First-principles data

1. Ta2S5 (Cmmm, no. 65), at 3 GPa: GGA-PBEsol mean density of states in a window of roughly ±0.2 eV centred on EF 0.528 states/eV per atom